Computed values

Compound; Space group; Theory; Site moments (Mn) [μB]
Fr3MnF6; I4/mmm; r2SCAN+U; 3.31